Compound	Symmetry	Theory	Result
Al2 Zn15 Zr2	No. 166	r²SCAN	field gradient Vzz (Zr) 1.91 ×10²¹ V/m²; field gradient's asymmetry (Zr) 0.00; quadrupole coupling size (Zr) 8.14 MHz; highest NQR line (Zr) 2.44 MHz; field gradient Vzz (Al) -1.88 ×10²¹ V/m²; field gradient's asymmetry (Al) 0.00
Ag1 Co1 O8 Se2	No. 12	r2SCAN+U shifted to the HSE06 gap	calculated onset above band gap 0.22 eV; onset of direct absorption at 10 per μm 1.31 eV; direct absorption at 589 nm 14 per μm; efficiency of an ideal solar cell 0.5 μm thick by direct absorption 25.4 %